DFT results

Ba2LaTaO6 (R-3) | r²SCAN | calculated smallest valence-to-conduction band gap at the same k-point: 3.925 eV
Li1 O6 Rb1 Ta2 (Pmm2, #25), with the lattice vectors of KLiTa$_2$O$_6$ | HSE06@PBE | calculated smallest valence-to-conduction band gap at the same k-point: 4.181 eV
cubic perovskite lanthanum aluminium oxide, -3% [001] uniaxial strain, lateral dimensions fixed | HSE06@PBE | calculated smallest valence-to-conduction band gap at the same k-point: 5.112 eV; vs lab value: unstrained LaAlO3 (perovskite, R-3c): band gap 5.6 eV
Ba1 O6 Sc2 Ti1 (R32, #155) | vdW-DF-C09 | calculated smallest valence-to-conduction band gap at the same k-point: 2.252 eV